Computed values

Within HSE06, an O vacancy near the interfaces of ZrO2 over SiO2 on Si(001) (4.7 Å into the amorphous ZrO2 from interface 3, the second interface of SiO2 with ZrO2, at a site bonded to 3 Zr, Fermi level at the VBM of Si, against O2 molecules) (remark: one site in one model; the defect moves or rebonds away from this site; a lower structure may be missing; not checked against measurements) is found to have a defect formation energy E_f for q = +2 of 3.50 eV. the gas-phase protolysis GeH(NH2)3 + NH3 → Ge(NH2)4 + H2 was studied in CCSD(T)//ωB97X-D3(BJ) (remark: the same calculation in ωB97M-V missed its lab check on activation energies; its basis overbinds saddles with such heavy atoms, so the barrier is probably too low), where its enthalpy barrier at 298 K with respect to the free reactants on the singlet potential energy surface equals 160.6 kJ/mol.